Computed values

| crystal | symmetry | case | functional | remark | result |
|---|---|---|---|---|---|
| ordered RuSi<sub>0.75</sub>Ge<sub>0.25</sub> | R3 | - | HSE | - | calculated smallest direct gap 0.838 eV |
| TaCu2 | Fmmm | - | LDA | doubtful: it includes the strain energy of another functional's geometry | formation energy 0.11 eV/atom |
| Cr-Pt-Cu compound Cr<sub>2</sub>PtCu | P4/mmm | - | PET-OMat-S (machine-learned potential) | - | volume 12.7 Å³/atom |
| Ni-Au-Ag compound NiAu<sub>5</sub>Ag<sub>2</sub> | I4/mmm | - | LDA | - | formation energy 0.00 eV/atom |
| cobalt chromium gallium oxide Co<sub>2</sub>CrGaO<sub>6</sub> | R3 | - | HSE | - | calculated band gap 2.83 eV |
| thallium palladium mercury chloride Tl<sub>2</sub>PdHg<sub>2</sub>Cl<sub>8</sub> | C2/m | - | r²SCAN+rVV10 | - | formation energy -0.97 eV/atom |
| copper iridium bromide CuIrBr<sub>6</sub> | C2/m | cell parameters taken from CuIrCl<sub>6</sub> | rev-vdW-DF2 | - | density of states within about 0.2 eV of the Fermi level 0.774 states/eV per atom |
| Mn3Co4Al | Cmmm | Cmmm order with 42% unlike pairs | PET-OMat-S (machine-learned potential) | - | bulk modulus 200 GPa |